DFT results

* acetylacetone enol adsorbed on a bare Cu(110) slab, non-dissociative adsorption, θ = 0.93 nm⁻²: vdW-DF2 d_min(O_ads-Cu_surf) 2.22 Å